[DFT (PBEsol)] InGaN₂ (space group P3m1), +2.4% strain along [0001], no Poisson relaxation (remark: without LO-TO splitting): highest Γ-point phonon frequency = 618 cm⁻¹